Hg7S2Se3Te2 in #160 | PET-OMAD-S (machine-learned potential) | Hill-averaged shear modulus G_H 12.39 GPa | E_Hill 34.20 GPa | second-order elastic constant C11 67.60 GPa | second-order elastic constant C12 37.58 GPa | second-order elastic constant C13 35.22 GPa | second-order elastic constant C33 77.73 GPa
Ir6SnPb5 in #155 | PET-OMAD-S (machine-learned potential) | Hill-averaged shear modulus G_H 40.76 GPa | E_Hill 111.5 GPa | ω_max(Γ) of the simulation cell 177.7 1/cm | IrSn–IrPb mixing energy (P63/mmc endmembers as reference) 2.705 meV/atom | Poisson's ratio (Hill) 0.367 | polycrystalline longitudinal sound velocity 3.532 km/s
MgCu2Zn4 in #139 | PET-OMAD-S (machine-learned potential) | Hill-averaged shear modulus G_H 29.84 GPa | E_Hill 81.05 GPa | second-order elastic constant C11 130.5 GPa | second-order elastic constant C12 98.42 GPa | second-order elastic constant C13 51.89 GPa | second-order elastic constant C33 190.0 GPa
ordered Ba0.25Ca0.75PAs in #8 | MACE-MPA-0 (machine-learned potential) | Hill-averaged shear modulus G_H 19.71 GPa | E_Hill 51.58 GPa | ω_max(Γ) of the simulation cell 317.5 1/cm | BaPAs–CaPAs mixing energy (P21/m endmembers as reference) 28.27 meV/atom | Poisson's ratio (Hill) 0.309 | polycrystalline longitudinal sound velocity 4.232 km/s
CsKSbF6 in #156 | SevenNet-0 (machine-learned potential) | Hill-averaged shear modulus G_H 5.28 GPa | E_Hill 14.30 GPa | second-order elastic constant C11 30.22 GPa | second-order elastic constant C12 15.72 GPa | second-order elastic constant C13 9.21 GPa | second-order elastic constant C33 22.61 GPa
GeHgS2 in #164 | PET-OMAD-S (machine-learned potential) | Hill-averaged shear modulus G_H 13.47 GPa | E_Hill 35.41 GPa | second-order elastic constant C11 103.8 GPa | second-order elastic constant C12 37.63 GPa | second-order elastic constant C13 8.03 GPa | second-order elastic constant C33 31.28 GPa
MgIn2SnAs4 in #121 | DFT-LDA | Hill-averaged shear modulus G_H 24.80 GPa | E_Hill 64.88 GPa | second-order elastic constant C11 77.93 GPa | second-order elastic constant C12 45.62 GPa | second-order elastic constant C13 45.60 GPa | second-order elastic constant C33 77.22 GPa
AlZn3GaSe6 in R3m | PET-OMAD-S+D3(BJ) (machine-learned potential) | Hill-averaged shear modulus G_H 23.92 GPa | E_Hill 63.67 GPa | second-order elastic constant C11 102.7 GPa | second-order elastic constant C12 47.95 GPa | second-order elastic constant C13 38.89 GPa | second-order elastic constant C33 107.6 GPa
Rb2LaBiTe3S in #6 | PET-OMAD-S (machine-learned potential) | Hill-averaged shear modulus G_H 12.92 GPa | E_Hill 33.20 GPa | ω_max(Γ) of the simulation cell 200.7 1/cm | Rb2LaBiTe4–Rb2LaBiS4 mixing energy (P2/m endmembers as reference) -10.50 meV/atom | Poisson's ratio (Hill) 0.285 | polycrystalline longitudinal sound velocity 2.842 km/s
CaAgZnAl2 in Imm2 | PET-MAD-S 1.6 (machine-learned potential) | Hill-averaged shear modulus G_H 25.82 GPa | E_Hill 68.17 GPa | Poisson's ratio (Hill) 0.320 | polycrystalline longitudinal sound velocity 4.673 km/s | polycrystalline shear wave velocity 2.404 km/s | Debye temperature from elastic constants 295.9 K
Ba3La4S9 in #146 | GGA-PBEsol | Hill-averaged shear modulus G_H 17.75 GPa | E_Hill 47.70 GPa | second-order elastic constant C11 72.73 GPa | second-order elastic constant C12 44.90 GPa | second-order elastic constant C13 34.06 GPa
Li12BiSb3 in #221 | DFT-LDA | Hill-averaged shear modulus G_H 30.59 GPa | E_Hill 71.92 GPa | ω_max(Γ) of the simulation cell 409.6 1/cm | Li3Sb–Li3Bi mixing energy (Fm-3m endmembers as reference) 1.367 meV/atom | Poisson's ratio (Hill) 0.175
LaNiSb in #216 | PET-OMat-S (machine-learned potential) | Hill-averaged shear modulus G_H 38.50 GPa | E_Hill 99.90 GPa | second-order elastic constant C11 178.7 GPa | second-order elastic constant C12 33.89 GPa | second-order elastic constant C44 24.52 GPa | Poisson's ratio (Hill) 0.297
Ge4C in #12 | PET-OMat-S (machine-learned potential) | Hill-averaged shear modulus G_H 54.75 GPa | E_Hill 134.1 GPa | Poisson's ratio (Hill) 0.224 | empirically estimated Vickers hardness 8.268 GPa | polycrystalline longitudinal sound velocity 5.330 km/s | polycrystalline shear wave velocity 3.178 km/s
LiSrP in #63 | GGA-PBEsol | Hill-averaged shear modulus G_H 39.22 GPa | E_Hill 92.42 GPa | ω_max(Γ) of the simulation cell 419.9 1/cm | Poisson's ratio (Hill) 0.178 | polycrystalline longitudinal sound velocity 5.575 km/s | polycrystalline shear wave velocity 3.489 km/s
Mg3SnSe4 in Cmmm | GGA-PBEsol | Hill-averaged shear modulus G_H 35.42 GPa | E_Hill 89.33 GPa | Poisson's ratio (Hill) 0.261 | polycrystalline longitudinal sound velocity 4.787 km/s | polycrystalline shear wave velocity 2.723 km/s